Simulation summary

amorphous SiO2 with 4.1 OH per nm², reaction O-H* + Mo(C6H6)2 → O-Mo(C6H6)(C6H6·H)* at a full inhibitor layer of (dimethylamino)trimethylsilane (bound by SiMe3(NMe2) + H* → SiC3H9* + C2H7N; 2.8 per nm²), 1.45 nm² cell / ωB97M-V//r²SCAN+rVV10 (remark: not checked against measurements; a spectator ligand has slipped on or left its metal; one patch of a glass that a learned potential made; the slab has a lower form) / activation barrier from the adsorbed state: 3.65 eV
otherwise clean Si(001)-(2×1) surface, reaction SiH2Cl* → SiH2* + Cl* (decomposition of an adsorbed fragment; the group's Cl moves to a surface Si atom that is three or more bonds from its site, and its Si atom bonds to a surface Si atom that is two bonds from its site) at the two atoms of one dimer (Si-SiH2Cl and Si-Cl), slab model with a 2.36 nm² lateral cell / rev-vdW-DF2//r²SCAN+rVV10 (remark: r2SCAN+rVV10 missed its lab check on barriers; a state with two lone dangling bonds may have a lower, spin-polarized form) / activation energy: 0.57 eV / reverse barrier height E_b,rev: 0.92 eV